| crystal | case | method | remark | result |
|---|---|---|---|---|
| HNMe2 adsorbed on a free monolayer of WSe2 | molecular adsorption, coverage 0.66 nm⁻² | r2SCAN+rVV10 in VASP | not checked against measurements | ΔE_ads (negative means binding) -0.37 eV |
| single gas-phase pair of neutral H and W atoms | lowest electronic state found, classical scattering, repulsive part of the potential, vs. center-of-mass energy | scalar-relativistic ωB97M-V | not checked against measurements | momentum-transport cross section for collisions at 100 eV 1.18 Å²; momentum-transport cross section for collisions at 300 eV 0.581 Å²; momentum-transport cross section for collisions at 1000 eV 0.225 Å²; momentum-transport cross section for collisions at 3000 eV 0.0834 Å² |